Simulation summary

crystal  system  method  remark  change in enthalpy on reaction, ΔH, at 298 K [eV]
the reaction MoF5(g) + 5/8 Si2Cl6(g) + 15/8 H2(g) → Mo(s) + 5/4 SiF4(g) + 15/4 HCl(g)  -  CCSD(T) with measured sublimation enthalpies  -  -5.08
the reaction Ir(CH2CHCH2)3(g) → Ir(s) + 2 CH2CCH2(g) + 3/2 C2H2(g) + 2 H2(g)  -  CCSD(T) with measured sublimation enthalpies  -  5.16
reaction Rh(CH2CHCHCH2)Cp(g) + 1/4 CH3OH(g) → Rh(s) + CpH(g) + CH2CHCHCH2(g) + 1/4 CO(g)  -  ωB97M-V with measured sublimation enthalpies  this method missed its lab check  -0.23
the reaction 3/2 [RhCl3]2(g) + 17/2 SiH3N(CH3)2(g) → Rh3Si4(s) + 17/2 HN(CH3)2(g) + 9/2 SiCl2(g) + 17/2 H2(g)  -  ωB97M(2) with measured sublimation enthalpies and rev-vdW-DF2's formation energy of the solid  the same calculation in ωB97M-V missed its lab check  -9.68
reaction 1/3 Ru3(CO)12(g) + 4 O3(g) → Ru(s) + 4 CO2(g) + 4 O2(g)  -  ωB97M(2) with measured sublimation enthalpies  the same calculation in ωB97M-V missed its lab check  -16.55
reaction Ni(iPr-dad)2(g) + 2 SiH3Cl(g) → NiSi(s) + 10/3 CH3CHCH2(g) + SiCl2(g) + 2 CH3CN(g) + 2 HCN(g) + 5 H2(g)  iPr-dad: 1,4-diisopropyl-1,4-diazabutadiene  ωB97M(2) with measured sublimation enthalpies and rev-vdW-DF2's formation energy of the solid  the same calculation in ωB97M-V missed its lab check  5.42
the reaction Ti(CH3CH(CH3)O)4(g) + 5/2 [AlH(CH3)2]2(g) → TiAl(s) + 4 Al(CH3CH(CH3)O)(CH3)2(g) + 3/2 H2(g) + 2 CH4(g)  -  ωB97M-V with measured sublimation enthalpies and rev-vdW-DF2's formation energy of the solid  this method missed its lab check  -0.55
the reaction MoH2Cp2(g) + Si2H6(g) → MoSi2(s) + CpH(g) + 5/2 C2H2(g) + 7/2 H2(g)  -  ωB97M-V with measured sublimation enthalpies and rev-vdW-DF2's formation energy of the solid  this method missed its lab check  2.47
reaction Nb(CH3O)5(g) + 2/3 Si3H8(g) → NbSi2(s) + 5 CO(g) + 61/6 H2(g)  -  CCSD(T) with measured sublimation enthalpies and rev-vdW-DF2's formation energy of the solid  -  5.19
reaction 14 Al(CH3)2Cl(g) + TiI4(g) → Al3Ti(s) + 7 Al(CH3)Cl2(g) + 4 AlI(g) + 21 CH3(g)  -  ωB97M-V with measured sublimation enthalpies and rev-vdW-DF2's formation energy of the solid  this method missed its lab check  41.73